Simulation summary

HSE run on MgZrAuAg [F-43m], Hf substituting for Zr, 1 in 8 finished: mean density of states in a window of roughly ±0.4 eV centred on E_F = 0.395 states/eV per atom
GGA-PBEsol run on Rb5ClI4 [Immm], (010) surface, 10.8 Å film finished: computed direct gap E_g,dir = 3.852 eV
PBEsol+DMFT run on TiCo [Pm-3m] finished: highest long-lived on-site d-electron moment in the paramagnetic (PM) phase = 0.430 μ_B, instantaneous d-shell moment (maximum over sites) = 1.626 μ_B
GGA-PBEsol run on Y4BiTe3 [Cmmm] finished: average volume per atom = 28.7 Å3/atom